First-principles data

| Crystal | Functional | Remark | Shortest adatom–Se bond length at the saddle point of the hop with the lowest activation energy [Å] | h_TS of the easiest hop (zero at the clean surface's outermost atom) [Å] | QTAIM (Bader) charge at the saddle point of the lowest-barrier hop [e] | Magnitude of the adatom's Hirshfeld magnetic moment (spin only) at the easiest hop's transition state [Bohr magnetons] |
|---|---|---|---|---|---|---|
| adsorbed Na monomer on ML 1T-PtSe2 | r2SCAN+rVV10 | may depend on the cell and k-mesh | 2.81 | 2.11 | 0.88 | 0.01 |
| isolated Nb adatom on single-layer MoSe2 | r2SCAN+rVV10 | - | 2.54 | 1.86 | 0.68 | 3.52 |